Simulation summary

SnS(100) (Pnma)/RbTbSe2(10-11) (R-3m) / r²SCAN+rVV10 / work of separation: 0.271 J/m2 / shortest film–substrate distance: 3.12 angstrom / interfacial dipole shift: 1.14 eV
PbS(100) (Fm-3m)/CrCl3(0001) (R-3) / r²SCAN+rVV10 / work of separation: 0.286 J/m2 / shortest film–substrate distance: 3.67 angstrom / interfacial dipole shift: -0.383 eV
In(101) (I4/mmm)/YGa2(0001) (P6/mmm), lattice match 4 / r²SCAN+rVV10 / work of separation: 2.30 J/m2 / shortest film–substrate distance: 3.13 angstrom / contact potential difference Φ(In) − Φ(YGa2): 0.234 eV
CdS(110) (F-43m)/TiO2(110) (P4_2/mnm) / r²SCAN+rVV10 / work of separation: 0.306 J/m2 / shortest film–substrate distance: 2.45 angstrom / interfacial dipole shift: 0.555 eV
NbSe2(0001) (P6_3/mmc)/BaSnO3(100) (Pm-3m) / r²SCAN+rVV10 (remark: this method failed a lab check: work of separation) / work of separation: 0.557 J/m2
LaOF(100) (P4/nmm)/CdSiAs2(101) (I-42d) / r²SCAN+rVV10 / work of separation: 0.604 J/m2 / shortest film–substrate distance: 2.19 angstrom / interfacial dipole shift: -1.67 eV
Sn(110) (I4_1/amd)/Ac(100) (Fm-3m) / r²SCAN+rVV10 / work of separation: 1.93 J/m2 / shortest film–substrate distance: 3.37 angstrom / contact potential difference Φ(Sn) − Φ(Ac): 1.91 eV
Pd(001) on LiGaO2(010) (β-NaFeO2 structure) / r²SCAN+rVV10 (remark: this method failed a lab check: a work of adhesion's change between two substrates) / work of separation: 1.52 J/m2 / effective work of adhesion min(W_sep, 2γ_metal): 1.52 J/m2 / wetting angle θ: 106 degrees
CdSe(110) (F-43m)/Pb2OClF(001) (Cmme) / r²SCAN+rVV10 / work of separation: 0.447 J/m2 / shortest film–substrate distance: 2.30 angstrom / interfacial dipole shift: 0.514 eV
TiAl(101) (P4/mmm)/HfZrO4(10-2) (P2_1) [ferroelectric hafnia (210)] / r²SCAN+rVV10 (remark: this method failed a lab check: work of separation) / work of separation: 1.85 J/m2
Fm-3m Ag(111) on Immm CsS(011) / r²SCAN+rVV10 (remark: this method failed a lab check: work of separation) / work of separation: 0.400 J/m2
R-3m Bi3Se4(0001) on Cmcm Hf3AlN(001) / r²SCAN+rVV10 / work of separation: 2.63 J/m2 / shortest film–substrate distance: 2.56 angstrom / contact potential difference Φ(Bi3Se4) − Φ(Hf3AlN): 1.00 eV
Fm-3m BaO(100) on Ia-3 Sc2O3(110) / r²SCAN+rVV10 / work of separation: 1.18 J/m2 / shortest film–substrate distance: 2.04 angstrom / interfacial dipole shift: -1.83 eV
GdSb(100) (Fm-3m)/Ni2Si(101) (Pnma) / r²SCAN+rVV10 / work of separation: 2.05 J/m2 / shortest film–substrate distance: 2.42 angstrom / contact potential difference Φ(GdSb) − Φ(Ni2Si): -0.959 eV
CuAu(101) on LaAlO3(11−20) (rhombohedral perovskite type) / r²SCAN+rVV10 (remark: this method failed a lab check: a work of adhesion's change between two substrates) / work of separation: 0.890 J/m2 / effective work of adhesion min(W_sep, 2γ_metal): 0.887 J/m2 / wetting angle θ: 112 degrees
Ag(100) (Fm-3m)/CaTe(100) (Fm-3m) / r²SCAN+rVV10 (remark: this method failed a lab check: work of separation) / work of separation: 0.828 J/m2
P-3m1 SrMg2Sb2(10-11) on Pmn21 Te2SO7(010) / r²SCAN+rVV10 / work of separation: 0.288 J/m2 / shortest film–substrate distance: 2.05 angstrom / interfacial dipole shift: -0.812 eV
Sb(0001) on Mo2C(110) (ζ-Fe2N type) / r²SCAN+rVV10 / work of separation: 2.15 J/m2 / wetting angle θ: 0 degrees / separation between the metal and substrate slabs: 1.69 angstrom
BaTiO3(11-20) (R3m)/RbAu(110) (Pm-3m) / r²SCAN+rVV10 / work of separation: 0.954 J/m2 / shortest film–substrate distance: 2.77 angstrom / interfacial dipole shift: 1.07 eV
P4/mbm Hf3Si2(100) on Fm-3m TaN(100) / r²SCAN+rVV10 / work of separation: 3.04 J/m2 / shortest film–substrate distance: 2.13 angstrom / contact potential difference Φ(Hf3Si2) − Φ(TaN): 0.271 eV
Ti2AlN(0001) (P6_3/mmc)/AlAs(111)A (F-43m) / r²SCAN+rVV10 (remark: this method failed a lab check: work of separation) / work of separation: 2.74 J/m2
TiW(111) (Fd-3m) [bcc (111)]/Co(111) (Fm-3m) / r²SCAN+rVV10 / work of separation: 4.66 J/m2 / shortest film–substrate distance: 2.47 angstrom / contact potential difference Φ(TiW) − Φ(Co): -0.991 eV
I4/mmm Ba2ZrS4(001) on P-4m2 AlInAs2(112) [zincblende (110)] / r²SCAN+rVV10 / work of separation: 0.533 J/m2 / shortest film–substrate distance: 2.25 angstrom / interfacial dipole shift: -1.53 eV
LiRhO2(10-14) (R-3m)/Si(100) (Fd-3m), lattice match 2 / r²SCAN+rVV10 / work of separation: 2.55 J/m2 / shortest film–substrate distance: 1.66 angstrom / interfacial dipole shift: -0.740 eV
Cd(0001) (P6_3/mmc)/AgGaS2(103) (I-42d) / r²SCAN+rVV10 (remark: this method failed a lab check: work of separation) / work of separation: 0.756 J/m2
ZnTe(110) (F-43m)/CaO(100) (Fm-3m) / r²SCAN+rVV10 / work of separation: 0.361 J/m2 / shortest film–substrate distance: 1.98 angstrom / interfacial dipole shift: 1.91 eV
P21/m PbTi3O7(001) on R-3m NaYS2(0001) / r²SCAN+rVV10 / work of separation: 0.961 J/m2 / shortest film–substrate distance: 2.31 angstrom / interfacial dipole shift: 2.28 eV
SrF2(111) (Fm-3m)/GaAs(111)A (F-43m), lattice match 3 / r²SCAN+rVV10 / work of separation: 0.624 J/m2 / shortest film–substrate distance: 2.18 angstrom / interfacial dipole shift: -1.18 eV
TiN(100) (Fm-3m)/HgCdTe2(001) (P-4m2) [zincblende (100)] / r²SCAN+rVV10 (remark: this method failed a lab check: work of separation) / work of separation: 0.689 J/m2
R-3m PdCoO2(0001) on P21/c MoO2(100) / r²SCAN+rVV10 / work of separation: 2.97 J/m2 / shortest film–substrate distance: 1.98 angstrom / contact potential difference Φ(PdCoO2) − Φ(MoO2): 0.192 eV
Mg(0001) (P6_3/mmc)/Zr3Al3C5(0001) (P6_3/mmc) / r²SCAN+rVV10 / work of separation: 1.73 J/m2 / shortest film–substrate distance: 2.79 angstrom / contact potential difference Φ(Mg) − Φ(Zr3Al3C5): 1.08 eV
HfO2(101) (P4_2/nmc)/ZrGeO4(112) (I4_1/a), lattice match 2 / r²SCAN+rVV10 / work of separation: 2.98 J/m2 / shortest film–substrate distance: 1.80 angstrom / interfacial dipole shift: -0.0919 eV